Calculations on Zr3VO8 in Pm-3m with HSE03 yield a calculated band gap of 0.00 eV. Calculations on PdBr2 in C2/c (+2.4% shear strain between [001] and [010]) with PBE0@PBE yield a calculated band gap of 2.45 eV. With PBE+D3(BJ), we obtain for trigonal B3AlN3As in P3m1 a calculated band gap of 0.00 eV. With BLYP, we obtain for B2NSb in R3m a calculated band gap of 0.00 eV.